First-principles data

| Formula | Space group | System | Theory | Cleavage energy [J/m²] |
|---|---|---|---|---|
| monoclinic HfTe₅ | Cm | two-dimensional crystal, 3-layer | LDA | 0.2 |